Simulation summary

formula; space group; method; result
Sr12Al14O33; I-4, tetragonal; r²SCAN; calculated E_gap 1.94 eV
Dy2InSi2; Pbam, orthorhombic; r²SCAN; "calculated density 7.57 g/cm3; energy above the convex hull of competing phases 12 meV atom⁻¹; DOS at EF 0.29 per eV per atom"